Computed values

ditellurium pentoxide (Te2O5) (space group P21, No. 4) by r2SCAN shifted to the HSE06 gap => refractive index at long wavelengths 2.04, electronic permittivity 4.17, refractive index at 589 nm 2.12, birefringence at long wavelengths 0.168, birefringence at 589 nm 0.204, Abbe number 18
TlAgCd2Cl8 (space group P2/m) by r2SCAN+rVV10 => electrons per atom (filled shells, Tl 6s) 1.1, band centre from the valence band top (filled shells, Tl 6s) -7.13 eV, electrons per atom (filled shells, Tl 6p) 1.3, electrons per atom (filled shells, Ag 4d) 9.9, band centre from the valence band top (filled shells, Ag 4d) -1.63 eV, electrons per atom (filled shells, Cd 4d) 10
Mn2ZnN (space group Cmcm, No. 63) by r²SCAN => nearest neighbours (Mn–N) 2.01 Å, nearest neighbours (Zn–Zn) 2.44 Å
FrLuPo2 (space group R-3m) by r2SCAN+rVV10 => field gradient Vzz (Po) -1.76 ×10²¹ V/m², field gradient's asymmetry (Po) 0.00
ordered Cd0.8Zn0.2Te (space group R3m, No. 160) by r2SCAN+rVV10 => mean Bader basin volume (Cd) 24.3 Å³, mean Bader basin volume (Zn) 18.2 Å³, mean Bader basin volume (Te) 43.6 Å³
Gd3NbO7 (space group Cmcm) by r²SCAN => mean Bader basin volume (Gd) 14.5 Å³, mean Bader basin volume (Nb) 8.7 Å³, mean Bader basin volume (O) 13.7 Å³
Sc2Mg3Ru (space group P4/mmm, No. 123) by r²SCAN => electrons per atom (filled shells, Sc 3d) 1.9, band centre from the Fermi level (filled shells, Sc 3d) -1.79 eV, electrons per atom (filled shells, Ru 4d) 7.5, band centre from the Fermi level (filled shells, Ru 4d) -2.22 eV
Fr3OI (space group P63/mmc) by r2SCAN+rVV10 shifted to the HSE06 gap => refractive index at 589 nm (across c) 1.99, refractive index at 589 nm (along c) 2.02
Y2CuAl8 (space group P4/mmm, No. 123) by r²SCAN => field gradient Vzz (Cu) 0.56 ×10²¹ V/m², field gradient's asymmetry (Cu) 0.00, quadrupole coupling size (Cu) 2.99 MHz, highest NQR line (Cu) 1.50 MHz
HfCo3B2 (space group P6/mmm, No. 191) by r²SCAN => nearest neighbours (Co–B) 2.05 Å, nearest neighbours (Hf–B) 2.77 Å
AsBr5Cl6 (space group P-1) by r2SCAN+rVV10 => nearest neighbours (As–Cl) 2.22 Å, nearest neighbours (Br–Br) 2.42 Å
C7H14O2Cl2 (space group P1) by r2SCAN+rVV10 => nearest neighbours (H–O) 0.98 Å, nearest neighbours (C–H) 1.09 Å, nearest neighbours (C–Cl) 1.82 Å